With r²SCAN+rVV10, we obtain for rock-salt terbium monotelluride a ratio of the second-largest to the largest principal plasma energy of 1, a solar absorptivity of a planar surface of 41 %, a visible light transmittance of a film 10 nm thick of 74 %, a −ε′/ε″ (633 nm) of 0.74, a reflectivity at 633 nm of 47 % and a 633 nm reflectivity contrast between light polarizations of 0 points. With r²SCAN+rVV10, we obtain for rhombohedral indium selenide In3Se (space group R-3m, #166) a ratio of the second-largest to the largest principal plasma energy of 1, a solar absorptivity of a planar surface of 33 %, a visible light transmittance of a film 200 nm thick of 0.00 %, a −ε′/ε″ (555 nm) of 0.38, a reflectivity at 555 nm of 65 % and a 555 nm reflectivity contrast between light polarizations of 0 points. With r2SCAN, we obtain for cubic intermetallic RhCuAl2 (space group Fm-3m, #225) a ratio of the second-largest to the largest principal plasma energy of 1, a solar absorptivity of a planar surface of 32 %, a visible light transmittance of a film 10 nm thick of 61 %, a −ε′/ε″ (633 nm) of 1.09, a reflectivity at 633 nm of 56 % and a 633 nm reflectivity contrast between light polarizations of 0 points. Calculations on monoclinic tin molybdenum oxide SnMoO4 (space group P2_1/c, #14) with r2SCAN yield a ratio of the second-largest to the largest principal plasma energy of 0.91, a solar absorptivity of a planar surface of 74 %, a visible light transmittance of a film 200 nm thick of 19 %, a −ε′/ε″ (555 nm) of 0.00, a reflectivity at 555 nm of 11 % and a 555 nm reflectivity contrast between light polarizations of 10 points. With r²SCAN+rVV10, we obtain for rhombohedral Ba3 Ge2 La2 Te4 (space group R3m, #160) a ratio of the second-largest to the largest principal plasma energy of 1, a solar absorptivity of a planar surface of 67 %, a visible light transmittance of a film 200 nm thick of 1 %, a −ε′/ε″ (555 nm) of 0.00, a reflectivity at 555 nm of 23 % and a 555 nm reflectivity contrast between light polarizations of 3 points. Calculations on hexagonal intermetallic ScAg3In2 (space group P6_3/mmc, #194) with r2SCAN yield a ratio of the second-largest to the largest principal plasma energy of 0.88, a solar absorptivity of a planar surface of 36 %, a visible light transmittance of a film 10 nm thick of 26 %, a −ε′/ε″ (633 nm) of 0.27, a reflectivity at 633 nm of 58 % and a 633 nm reflectivity contrast between light polarizations of 15 points. With r2SCAN, we obtain for Sc2Ta2C3N (space group I4/mmm) a ratio of the second-largest to the largest principal plasma energy of 1, a solar absorptivity of a planar surface of 55 %, a visible light transmittance of a film 10 nm thick of 39 %, a −ε′/ε″ (633 nm) of 0.00, a reflectivity at 633 nm of 34 % and a 633 nm reflectivity contrast between light polarizations of 5 points. Calculations on hexagonal intermetallic LaAu3In2 (space group P6_3/mmc, #194) with r2SCAN yield a ratio of the second-largest to the largest principal plasma energy of 1, a solar absorptivity of a planar surface of 31 %, a visible light transmittance of a film 10 nm thick of 17 %, a −ε′/ε″ (633 nm) of 0.50, a reflectivity at 633 nm of 68 % and a 633 nm reflectivity contrast between light polarizations of 1 points. Calculations on orthorhombic intermetallic Y2Pt3Al5 (space group Cmc2_1, #36) with r2SCAN yield a ratio of the second-largest to the largest principal plasma energy of 0.57, a solar absorptivity of a planar surface of 41 %, a visible light transmittance of a film 10 nm thick of 34 %, a −ε′/ε″ (633 nm) of 0.18, a reflectivity at 633 nm of 52 % and a 633 nm reflectivity contrast between light polarizations of 9 points. With r2SCAN, we obtain for hexagonal intermetallic LiMg6Ga3 (space group P6_3mc, #186) a ratio of the second-largest to the largest principal plasma energy of 0.99, a solar absorptivity of a planar surface of 24 %, a visible light transmittance of a film 10 nm thick of 15 %, a −ε′/ε″ (300 nm) of 2.11, a reflectivity at 300 nm of 77 % and a 300 nm reflectivity contrast between light polarizations of 11 points. Calculations on tetragonal intermetallic Ba2Pt2Zn (space group I4/mmm, #139) with r2SCAN yield a ratio of the second-largest to the largest principal plasma energy of 0.43, a solar absorptivity of a planar surface of 55 %, a visible light transmittance of a film 10 nm thick of 51 %, a −ε′/ε″ (633 nm) of 0.00, a reflectivity at 633 nm of 38 % and a 633 nm reflectivity contrast between light polarizations of 15 points. With r²SCAN+rVV10, we obtain for trigonal Mg1 Sb3 Te2 (space group P-3m1, #164) a ratio of the second-largest to the largest principal plasma energy of 0.91, a solar absorptivity of a planar surface of 31 %, a −ε′/ε″ (350 nm) of 1.89, a reflectivity at 350 nm of 77 % and a 350 nm reflectivity contrast between light polarizations of 5 points. With r2SCAN, we obtain for orthorhombic zinc thorium sulfide ZnTh6S4 (space group Cmcm, #63) a ratio of the second-largest to the largest principal plasma energy of 0.67, a solar absorptivity of a planar surface of 36 %, a visible light transmittance of a film 10 nm thick of 37 %, a −ε′/ε″ (633 nm) of 0.73, a reflectivity at 633 nm of 66 % and a 633 nm reflectivity contrast between light polarizations of 4 points. Calculations on monoclinic tantalum diselenide (space group C2/m, #12) with r2SCAN yield a ratio of the second-largest to the largest principal plasma energy of 0.48, a solar absorptivity of a planar surface of 57 %, a visible light transmittance of a film 10 nm thick of 45 %, a −ε′/ε″ (633 nm) of 0.00, a reflectivity at 633 nm of 45 % and a 633 nm reflectivity contrast between light polarizations of 30 points. Calculations on trigonal C2 Mg6 O7 Ti3 (space group P-3m1, #164) with r2SCAN yield a ratio of the second-largest to the largest principal plasma energy of 1, a solar absorptivity of a planar surface of 68 %, a visible light transmittance of a film 200 nm thick of 3 %, a −ε′/ε″ (555 nm) of 0.00, a reflectivity at 555 nm of 15 % and a 555 nm reflectivity contrast between light polarizations of 15 points. Calculations on tetragonal copper manganese germanide Cu2MnGe (space group I4/mmm, #139) with r2SCAN yield a ratio of the second-largest to the largest principal plasma energy of 0.98, a solar absorptivity of a planar surface of 33 %, a visible light transmittance of a film 10 nm thick of 28 %, a −ε′/ε″ (555 nm) of 0.39, a reflectivity at 555 nm of 58 % and a 555 nm reflectivity contrast between light polarizations of 18 points.